Computed values

According to rev-vdW-DF2, OH(ads) on IrAl(110), mixed Al–Ir termination (in-plane cell area 1.02 nm²) (remark: not checked against measurements) has an adlayer formation energy per adsorbate at 1.0/nm², with gaseous H$_{2}$O and H$_{2}$ as reference states of -0.59 eV and an adlayer formation energy per adsorbate at 3.9/nm², with gaseous H$_{2}$O and H$_{2}$ as reference states of -0.66 eV.
According to rev-vdW-DF2, CHC-covered Ru(10-15) (in-plane cell area 1.35 nm²) (remark: at best metastable in rev-vdW-DF2; a forced packing, past saturation) has an adlayer formation energy per adsorbate at 11.8/nm², with gaseous CH$_{4}$ and H$_{2}$ as reference states of 2.70 eV.